r2SCAN predicts that Lu2PdP2 (space group P63/mmc) has a volume per atom of 19.3 Å³ per atom.

r2SCAN+rVV10 predicts that BeI2 (space group I-42d) (no spin) has a ΔEf of -0.64 eV atom⁻¹. As measured, BeI2 (phase not stated) has a formation enthalpy of -189 kJ/mol (298 K).